## GaN, layered hexagonal, buckling suppressed by constraint, Lu dopant on 16.7% of cation sites, wz (0001) in-plane lattice, ε$_∥$ = -1%, 1 SQS, Ga$_{40}$Lu$_8$N$_{48}$
r²SCAN+rVV10 results
remark: not checked against measurements
a lattice parameter: 3.233 Å
c lattice parameter: 5.199 Å

## clean Ir(111), surface Ir atom (bonded to 9 Ir, and to Mo of the adsorbate; 0.2 Å above the adsorbate-free surface's top heavy atom) beside the adsorbed product of the step MoF6 → MoF5* + F*, at a coverage of 0.98/nm²
r²SCAN ΔSCF on r²SCAN+rVV10 geometries results
remark: its lab check passed, but had no case like this; the product may have lower forms
Fermi-referenced Ir 4f7/2 XPS binding energy calibrated to a single measured peak: 60.95 eV
Ir 4f7/2 BE shift from the substrate signal: 0.14 eV
Ir 4f7/2 initial-state shift vs. the substrate line: -0.16 eV
Ir 4f7/2 final-state shift vs. the substrate line: 0.30 eV

## a-Ga-Zn-O (cation ratio Ga:Zn = 1:5), Zn atom (bonded to 4 O; 2.39 Å from the defect) at interstitial H (charge -1; as a hydroxyl; nearest metals Zn at 2.4 Å, Zn at 2.4 Å, Zn at 2.6 Å, Zn at 2.6 Å and Zn at 2.7 Å)
r2SCAN results
remark: such values missed their lab check; a learned potential made the glass; metals trap two of the electrons, and in HSE06 such forms are almost never as stable as charge +1; includes a lasting rearrangement of the glass
⁶⁷Zn quadrupolar coupling constant C_Q: -14.6 MHz
electric-field-gradient (EFG) asymmetry η: 0.66

## aqueous [Ru(NO$_3$)(H$_2$O)$_5$]⁺ ion, octahedral, singlet, ligand bound by 1 O; ligand, in any protonation state: nitrate
B3LYP-D4/C-PCM with 12 explicit outer waters results
mean length of the bonds between Ru and ligand O: 2.088 Å
average Ru–O$_w$ bond distance: 2.140 Å
number of solute–H···OH₂ hydrogen bonds to the outer waters: 8
no. of H-bonds accepted from outer H₂O: 4

## Mg and Ti co-doped wurtzite Al$_{0.75}$Sc$_{0.25}$N (8.33% and 8.33% of cation sites, respectively), stress-free, Al$_{28}$Sc$_{12}$Ti$_4$Mg$_4$N$_{48}$ SQS supercell, one configuration
HSE06 results
remark: the same calculation in r2SCAN+rVV10 missed its lab check
ordinary component of the high-frequency dielectric tensor, E ⊥ c: 4.87
ε∞ (E ∥ c): 5.16

## gas-phase dissociative electron attachment e⁻ + tBuNH2 → (CH3)2CNH2⁻ + CH3, parent molecule: tert-butylamine
B2GP-PLYP-D3(BJ)//ωB97X-D3(BJ) results
remark: not checked against measurements
reaction threshold energy from thermochemistry at 0 K: 3.64 eV

## beta-Ga$_2$O$_3$ [No. 12], Co-for-Ga substitution, lowest-energy configuration for each charge state
HSE06 results
remark: the spin is unsure; not checked against measurements
charge-state transition level (0/+1) referenced to the VBM: 0.95 eV
pressure derivative of the (+1/0) level position above the valence-band maximum: 5 meV/GPa
d(E$_C$ − E$_T$)/dp, +1/0 level: 41 meV/GPa

## atomic Ti on single-layer graphene (isolated adatom)
rev-vdW-DF2 results
remark: the same calculation in r2SCAN+rVV10 missed its lab check on barriers
lowest hopping diffusion barrier: 0.485 eV

## a-In-Zn-O (cation ratio In:Zn = 1:3), O atom (bonded to 2 In and 2 Zn; 2.94 Å from the defect) at an O vacancy holding one H (charge -1; as H on metal; the missing O was bonded to 1 In and 3 Zn; nearest metals Zn at 1.9 Å, Zn at 2.0 Å, Zn at 2.1 Å, In at 2.1 Å and Zn at 3.0 Å)
r2SCAN results
remark: not checked against measurements; a learned potential made the glass; it may ionize in a larger cell; metals trap two of the electrons, and in HSE06 such forms are almost never as stable as charge +1; without the cell's charged background, about 0.2 eV higher per unit of positive charge; with the core hole its sign may differ
initial-state ΔBE(O 1s) vs. the O mean in the defect-free film: 0.12 eV
O 1s binding energy shift without final-state effects, relative to the same atom in the absence of the defect: 0.07 eV

## aqueous-phase reaction of HF, aided by H$_3$O⁺, with the silicon nitride model compound Si(NH$_2$)$_3$-NHSiH$_3$ to break the Si–N bond, 1 M pre-complexed etchant, +3 explicit H2O, associative route
r²SCAN-D4/SMD//B3LYP-D4 results
remark: this method missed its lab check; probably overstates the barrier, as another protonated group would leave first; another path, with a much lower barrier, may be taken instead; ωB97M-V's Si-N barriers are far below those from measured etch rates
maximum Gibbs energy rise from the reactants or any minimum to a later transition state at 25 °C: 56.5 kJ/mol
common logarithm of the transition-state theory (TST) rate per bond per second with 1 molar pre-associated etchant at 25 °C: 2.9

## adsorbed titanium cluster of 6 atoms on single-layer WSe$_2$, minimum-energy configuration found, non-reacted with the surface
HSE06+D3(BJ)//r²SCAN+rVV10 results
remark: the same calculation in r2SCAN+rVV10 missed its lab check; rests on an intact structure that is metastable against reacting with the surface
E$_b$ = [n E$_{adatom}$/slab − E$_{cluster}$/slab − (n − 1) E$_{slab}$]/n: 1.24 eV
average binding energy per atom of the supported cluster, free-atom reference (positive = bound): 2.79 eV
E$_{frag}$ (4 + 2 atoms, fragments adsorbed): 2.47 eV

## NiSi [No. 62], isostructural with MnP, axes chosen so that b < a < c, pulled parallel to [010], only the axial stress nonzero
r2SCAN results
transverse strain along [100] at 12.5% tensile strain: -3.4 %
transverse strain along [100] at 15% tensile strain: -3.4 %
transverse strain along [100] at 15.8% tensile strain: -3.5 %
transverse strain along [100] at 16.6% tensile strain: -3.5 %
transverse strain along [100] at 17.5% tensile strain: -3.5 %
transverse strain along [100] at 18.1% tensile strain: -3.5 %

## interstitial O in amorphous Ga-Zn oxide (Ga:Zn = 1:2), charge -2, as an oxide ion, with O bonded to Ga at 1.83 Å, Zn at 1.93 Å, Zn at 1.94 Å
r2SCAN results
remark: a learned potential made the glass
highest harmonic vibrational frequency of the defect atoms (host fixed): 654 cm⁻¹
QTAIM charge of that O atom: -1.32 e

## an O vacancy holding one H in amorphous In-Ga-Zn oxide (In:Ga:Zn = 2:3:1)
r2SCAN results
remark: a learned potential made the glass; not checked against measurements; in r2SCAN it would probably ionise first at some sites
standard deviation over sites of the lowest single-hop barrier, charge +1, from H on metal to a hydroxyl: 0.32 eV
standard deviation among sites of the lowest barrier to a single H jump between cations, q = +1: 0.60 eV

## gaseous SiMe2(OtBu), name: (tert-butoxo)dimethylsilicon
binary-encounter-Bethe (BEB) theory on Hartree-Fock orbitals with an ωB97M-V threshold results
remark: not checked against measurements
maximum total electron-impact ionization cross section: 20.8 Å²
peak position of the electron-impact ionization cross section: 75 eV

## a free-standing (101) film of 6 cation layers cut from polar orthorhombic (Pca21) ZrO2, polar axis c, with 3 H2O taken up on each face and 1 × (H⁺ taken off on the positive face and H⁺ added on the negative face) per 37 Å² cell
r²SCAN+rVV10 results
remark: not checked against measurements
mean bond distance from O to its 3 nearest-neighbor cations at the surface the polarization points away from: 2.12 Å
⟨q$_{Bader}$⟩ of O bound to 3 cations at the P− face: -1.31 e
mean metal–OH distance for OH bonded to 1 metal atom at the negative polar face: 2.15 Å
⟨q$_{Bader}$⟩ for OH coordinated by 1 cation on the negative polar face: -0.71 e
average M–(μ_2-OH) bond length at the P− surface: 2.24 Å
average Bader charge q$_B$ of OH bridging 2 cations on the negatively polarised face: -0.71 e